Computed values

At the PBEsol level, Nb2CN (Pmmm) (Pmmm ordered phase) shows a density of 8.177 g/cc, a mean NN distance of 2.198 angstrom, a lattice parameter along the a axis of 3.128 angstrom, a unit-cell parameter b of 4.414 angstrom and a length of lattice vector c of 9.346 angstrom.

At the rev-vdW-DF2 level, SbBN2 (P-6m2) shows a density of 5.406 g/cc, a mean NN distance of 1.981 angstrom, a lattice parameter along the a axis of 3.431 angstrom and a ⟨dNN⟩ (Sb site, 3-fold coordination) of 1.981 angstrom.